Within r2SCAN+rVV10, LiRhBi (space group P4/nmm, no. 129) is found to have a magnetization M of 0.00 μB/atom.
LiMgCl₃ (space group C2/m, no. 12) was studied in r2SCAN+rVV10, where its magnetization M equals 0.00 μB/atom.
Mo₃Ge₄Si₂ (space group P4/nmm, no. 129) was studied in r2SCAN, where its magnetization M equals 0.00 μB/atom.
BaAgBi (space group P4/nmm, no. 129) was studied in r2SCAN+rVV10, where its magnetization M equals 0.00 μB/atom.
KGaH₂ (space group P3₁21, no. 152) was studied in r2SCAN, where its magnetization M equals 0.00 μB/atom.
BaCuAu (space group P63/mmc) was studied in r2SCAN+rVV10, where its magnetization M equals 0.00 μB/atom.
Within PBEsol, NaSrBi₂O₆ (space group Pmc2₁, no. 26) is found to have a magnetization M of 0.00 μB/atom.
Hf₁₅NbNi₁₆Sn₁₆ (space group I4̄3m, no. 217) was studied in r2SCAN, where its magnetization M equals 0.00 μB/atom.